| Formula | Space group | Functional | Result | experiment |
|---|---|---|---|---|
| NbW2C2 | R-3m | r²SCAN | density ρ 13.45 g/cm3; E_compound − E_competing phases 116 meV/atom; cohesive energy 7.74 eV per atom; total density of states (TDOS) at EF 0.38 per eV per atom | - |
| NbFeSb | F-43m | r2SCAN+rVV10 | density ρ 8.71 g/cm3; E_compound − E_competing phases -23 meV/atom; cohesive energy 5.10 eV per atom | - |
| rhombohedral lithium scandium selenide Li₃Sc₅Se₈ | R-3m | r²SCAN | density ρ 4.49 g/cm3; E_compound − E_competing phases -5 meV/atom; cohesive energy 4.66 eV per atom; total density of states (TDOS) at EF 0.30 per eV per atom | - |
| hexagonal Hf-Cr-Fe compound Hf₉Cr₄Fe | P6₃/mmc | r²SCAN | density ρ 11.55 g/cm3; E_compound − E_competing phases 54 meV/atom; cohesive energy 5.39 eV per atom; total density of states (TDOS) at EF 0.60 per eV per atom | - |
| tetragonal Al₂SiS | I-42d | r²SCAN | density ρ 2.20 g/cm3; E_compound − E_competing phases 78 meV/atom; cohesive energy 4.14 eV per atom | - |
| YGe64 | P-43m | r²SCAN | density ρ 5.24 g/cm3; E_compound − E_competing phases 65 meV/atom; cohesive energy 3.85 eV per atom; total density of states (TDOS) at EF 0.26 per eV per atom | - |
| hexagonal Sr₃(BO₃)As | P6₃/mmc | r2SCAN+rVV10 | density ρ 4.25 g/cm3; E_compound − E_competing phases -49 meV/atom; cohesive energy 5.61 eV per atom | - |
| monoclinic TlYP₂Se₆ | P2₁ | r²SCAN | density ρ 5.12 g/cm3; E_compound − E_competing phases -32 meV/atom; cohesive energy 3.58 eV per atom | - |
| orthorhombic strontium platinum arsenide Sr₃Pt₄As₄ | Pmmm | r²SCAN | density ρ 9.39 g/cm3; E_compound − E_competing phases 40 meV/atom; cohesive energy 4.60 eV per atom; total density of states (TDOS) at EF 0.41 per eV per atom | - |
| orthorhombic nickel vanadium oxide Ni₃V₂O₈ | Cmce | r2SCAN+U+rVV10 | density ρ 4.90 g/cm3; E_compound − E_competing phases -27 meV/atom | density = 4.86 g/cm³ (powder, X-ray density, X-ray and neutron diffraction) |
| orthorhombic gadolinium zirconium oxide Gd₂ZrO₅ | Cmcm | r²SCAN | density ρ 6.24 g/cm3; E_compound − E_competing phases 54 meV/atom; cohesive energy 7.19 eV per atom | - |
| Nb3B2 | P4/mbm | r²SCAN | density ρ 7.86 g/cm3; E_compound − E_competing phases -33 meV/atom; cohesive energy 7.03 eV per atom; total density of states (TDOS) at EF 0.27 per eV per atom | density = 8 g/cm³ (X-ray) |